We ran r²SCAN on Sc3InGa2Al4N10 (C2) and found that its mixing enthalpy with respect to I-4m2 In2GaAl2N5 and I-4m2 Sc2GaAl2N5 is -4.456 meV atom⁻¹.

We ran r2SCAN+rVV10 on ScInGaAl2N5 (C2221) (remark: doubtful: it includes the strain energy of another functional's geometry) and found that its mixing enthalpy with respect to I-4m2 In2GaAl2N5 and I-4m2 Sc2GaAl2N5 is -8.994 meV atom⁻¹.